At the HSE06 hybrid DFT level, wz-AlN:Be,Ti with 8.33% Be and 8.33% Ti as percentages of all cation sites (σ = 0, monodomain, single SQS configuration, Al<sub>40</sub>Be<sub>4</sub>Ti<sub>4</sub>N<sub>48</sub>) (remark: not checked against measurements) shows a piezoelectric constant e33 of 1.77 C/m², a piezoelectric constant e31 of -0.51 C/m², a piezoelectric constant e15 of -0.21 C/m² and a piezoelectric constant e31,f of a clamped film of -1.15 C/m².

At the rev-vdW-DF2//r²SCAN+rVV10 level, MoO<sub>2</sub>Cl<sub>2</sub> on the bare (101) surface of anatase TiO<sub>2</sub> (0.86 intact molecules per nm²) (remark: not checked against measurements; partly dissociated, with a bond stretched by over 18%) shows an adsorption energy (negative if bound) of -1.33 eV.

At the r2SCAN meta-GGA level, an O atom (of a hydroxyl; neighbours Zn at 2.01 Å (which has 4 O), Zn at 2.02 Å (4 O), Zn at 2.17 Å (4 O); H at 0.974 Å; 0.97 Å from the defect) at an O vacancy holding two H (charge +2; as one H on metal and a hydroxyl; the missing O was bonded to 1 Ga and 2 Zn; nearest metals Ga at 1.8 Å, Zn at 1.9 Å, Zn at 2.9 Å, Ga at 3.3 Å and Zn at 3.4 Å) in In-Ga-Zn oxide (amorphous, 1:1:4 metal atomic ratio) (remark: not checked against measurements; a learned potential made the glass; without the cell's charged background, about 0.2 eV higher per unit of positive charge; with the core hole its sign may differ) shows an initial-state O 1s binding-energy shift (relative to its element's mean in the defect-free film) of 1.12 eV and an initial-state O 1s binding-energy shift (relative to the same atom without the defect) of 1.48 eV.

At the PBEsol ΔSCF on r²SCAN+rVV10 geometries level, an N atom (in C6H18HfN3; bonded to 2 C and Hf; one of 3 alike) of the adsorbed product of the step O-H* + Hf(NMe2)4 → O-Hf(NMe2)3* + HNMe2 on AlN(10-10) with one OH adsorbed at each top-layer Al site and one H at each top-layer N site (θ = 1.08 nm⁻²) (remark: not checked against measurements; the surface is metastable, as it has a lower form; the product may have lower forms) shows a core-level N 1s binding-energy shift (relative to N bonded to 2 C and Hf in gaseous Hf(NMe2)4) of -1.15 eV.

According to r²SCAN+rVV10, a freestanding Hf<sub>0.5</sub>Zr<sub>0.5</sub>O<sub>2</sub> membrane with (011) faces and 6 cation layers, derived from the monoclinic P21/c polymorph (plane-by-plane Hf/Zr ordering, uncovered surfaces) (remark: not checked against measurements; the k-mesh can miss a band edge) has an ionisation energy (mean of both faces) of 6.29 eV, an electron affinity (mean of both faces) of 2.09 eV and a calculated band gap (counting any surface states) of 4.21 eV.

At the RPBE//rev-vdW-DF2 level, TiCl4 adsorbed on Si/Ti-terminated C54-TiSi2(131) (axes a < b < c) (remark: the same calculation in rev-vdW-DF2 missed its lab check) shows an adsorption energy (negative if bound) of -1.53 eV and a formation energy (against Ti(s), HCl(g) and H2(g)) of -6.20 eV.

At the r2SCAN meta-GGA level, an In atom (bonded to 6 O; 3.05 Å from the defect) at interstitial H (charge +1; as a hydroxyl; nearest metals Zn at 2.4 Å, In at 2.7 Å, In at 2.9 Å, In at 2.9 Å and In at 2.9 Å) in In-Ga-Zn oxide (amorphous, 5:1:3 metal atomic ratio) (remark: not checked against measurements; a learned potential made the glass; includes a lasting rearrangement of the glass; without the cell's charged background, about 0.2 eV higher per unit of positive charge; with the core hole its sign may differ) shows an initial-state In 1s binding-energy shift (relative to its element's mean in the defect-free film) of -0.02 eV and an initial-state In 1s binding-energy shift (relative to the same atom without the defect) of -0.06 eV.

At the r²SCAN+rVV10 level, a Br atom (bonded to Ti of the surface) of reacted HBr (split into Br (on Ti) and H (on Ti)) on bare TiN(100) surface (θ = 0.86 nm⁻²) (remark: other products may be lower) shows a bond length Br-Ti (to the surface) of 2.52 Å and a height above the adsorbate-free surface's top heavy atom of 2.6 Å.

According to HSE06 on r²SCAN geometries, a Ga atom (neighbours O at 1.84, 1.87 and 1.87 Å; nearest metal Zn at 3.16 Å; 1.81 Å from the defect) with the most spin in its sphere at an O vacancy (charge +1; the missing O was bonded to 1 In, 1 Ga and 2 Zn; nearest metals Ga at 1.8 Å, In at 2.1 Å, Zn at 2.3 Å, Zn at 2.5 Å and In at 3.6 Å) in amorphous phase of InGaZnO<sub>4</sub> (270 K/ps quench) (remark: not checked against measurements; a learned potential made the glass; this method's Ga and In couplings were 30 to 70% too small in two measured radicals; the isotropic part lacks core polarization; this form is never the stable one in HSE06) has an isotropic ⁶⁹Ga hyperfine coupling of 1393 MHz, a principal ⁶⁹Ga hyperfine value (smallest in size) of 1336 MHz, a principal ⁶⁹Ga hyperfine value (middle in size) of 1341 MHz and a principal ⁶⁹Ga hyperfine value (largest in size) of 1502 MHz.

At the ωB97M-V//ωB97X-D3(BJ) level, gaseous Ir(OMe) (name: methoxoiridium) (remark: a ground state's spin is unsure) shows a change in the anion's energy on relaxing from the neutral's geometry of -0.07 eV.

According to TASK, a missing gallium atom with 3 added H near the interface of amorphous Al<sub>2</sub>O<sub>3</sub> on amorphous InGa<sub>3</sub>Zn<sub>2</sub>O<sub>8</sub> (d<sub>int</sub> = 2.2 Å (in a-InGa<sub>3</sub>Zn<sub>2</sub>O<sub>8</sub>, from interface #1)) (remark: one site in one model; shallow levels aren't counted) has a stable charge across the gap of amorphous InGa3Zn2O8 of 0.00 e.

At the HISS level, an O vacancy near the interface of amorphous Al2O3 on amorphous InGaZnO4 (0.2 Å into the amorphous InGaZnO4 from interface 1) (remark: one site in one model; a metastable level in HSE06; the glass itself may hold the carrier; the same calculation in HSE06 missed its lab check) shows a transition level above valence band of amorphous InGaZnO4 (+1/0) of 2.70 eV.

At the r²SCAN on r²SCAN+rVV10 geometries level, a C atom (in C5H7O; bonded to H and 2 C) of reacted acetylacetone (enol) (split into C5H7O (on Ta) and OH (on Ta)) on clean c-TaN(100) with a distorted structure (θ = 0.65 nm⁻²) (remark: the thin slab distorts; the surface is metastable, as it has a lower form; other products may be lower) shows a Bader charge of C (ground state) of -0.04 e, a Bader charge of C (with the core hole, counting its charge) of -1.24 e and an adsorbate's gain of Bader electrons with the core hole (which overstates the charge transfer) of 0.88.

At the scalar-relativistic MP2 level, an isolated pair of neutral Na and Ag atoms (lowest electronic state found, classical scattering by the repulsive part of the potential, by centre-of-mass energy) (remark: not checked against measurements) shows a momentum-transfer cross section (at 100 eV) of 3.53 Å², a momentum-transfer cross section (at 300 eV) of 2.07 Å², a momentum-transfer cross section (at 1000 eV) of 1.02 Å² and a momentum-transfer cross section (at 3000 eV) of 0.482 Å².

At the r²SCAN on r²SCAN+rVV10 geometries level, an isolated slab with 6 metal-atom layers built from bulk P42/nmc HfO<sub>2</sub> in the (110) orientation (atomic oxygen chemisorbed as peroxide, 2 per side in each 26 Å² surface cell, axes of the 3.6 × 3.6 × 5.2 Å cell) (remark: not checked against measurements) shows a surface energy (mean of both faces, relative to the crystal and free O2 at 0 K) of 1.92 J/m2, an energy relative to the bulk monoclinic (P21/c) phase and free O2 at 0 K of 666.2 meV per cation, an energy of the crystal that it was cut from relative to the bulk monoclinic (P21/c) phase of 147.5 meV per cation and a magnitude of the difference between its faces' vacuum levels of 0.01 eV.

According to scalar-relativistic ωB97M-V, an isolated pair of neutral As and Te atoms (lowest electronic state found, classical scattering by the repulsive part of the potential, by centre-of-mass energy) (remark: not checked against measurements) has a momentum-transfer cross section (at 100 eV) of 4.89 Å², a momentum-transfer cross section (at 300 eV) of 3.07 Å², a momentum-transfer cross section (at 1000 eV) of 1.72 Å² and a momentum-transfer cross section (at 3000 eV) of 0.895 Å².